First-principles data

compound; space group; theory; result
Li₃Cr₂PaTe₆ (lithium chromium protactinium telluride); C2/m, #12; r2SCAN+rVV10; "sizes of spin moments (with spin-orbit coupling, Cr) 3.65 μB; sizes of spin moments (with spin-orbit coupling, Pa) 0.68 μB; net spin moment (with spin-orbit coupling) 7.96 μB per formula unit"
Rb₃MgNp₃S₈ (rubidium magnesium neptunium sulfide); C2/m, #12; r2SCAN+rVV10; "sizes of spin moments (with spin-orbit coupling, Np) 3.04 μB; net spin moment (with spin-orbit coupling) 9.60 μB per formula unit"
Y7Co2Bi2; Imm2; DFT-r2SCAN; sizes of spin moments (with spin-orbit coupling, Co) 1.36 μB
Cu₂PtO₄ (copper platinum oxide); C2/m, #12; r2SCAN+U; "sizes of spin moments (with spin-orbit coupling, Cu) 0.63 μB; sizes of spin moments (with spin-orbit coupling, O) 0.13 μB"
K₃PbCe₂S₆ (potassium lead cerium sulfide); C2/m, #12; r2SCAN+rVV10; sizes of spin moments (with spin-orbit coupling, Ce) 0.54 μB
YbP₅ (ytterbium phosphide); P2₁, #4; DFT-r2SCAN; sizes of spin moments (with spin-orbit coupling, Yb) 0.36 μB
TiSnSe2; R-3m; DFT-r2SCAN; sizes of spin moments (with spin-orbit coupling, Ti) 0.34 μB
RbAgPu₂Cl₈ (rubidium silver plutonium chloride); P2/m, #10; r2SCAN+rVV10; sizes of spin moments (with spin-orbit coupling, Pu) 4.52 μB
Ba₃Sn₂VO₉ (barium tin vanadium oxide); C2/m, #12; r2SCAN+U; sizes of spin moments (with spin-orbit coupling, V) 0.81 μB
Cr3FeIr12; P4/mmm; DFT-r2SCAN; "sizes of spin moments (with spin-orbit coupling, Fe) 3.20 μB; sizes of spin moments (with spin-orbit coupling, Ir) 0.28 μB; net spin moment (with spin-orbit coupling) 0.63 μB per formula unit"
SrInPuCl6; P-31c; r2SCAN+U; "sizes of spin moments (with spin-orbit coupling, Pu) 4.56 μB; net spin moment (with spin-orbit coupling) 4.86 μB per formula unit"
intermetallic Mn₂Co₄GaSn; R3̄m, #166; DFT-r2SCAN; "sizes of spin moments (with spin-orbit coupling, Mn) 3.17 μB; sizes of spin moments (with spin-orbit coupling, Co) 1.02 μB; net spin moment (with spin-orbit coupling) 9.79 μB per formula unit"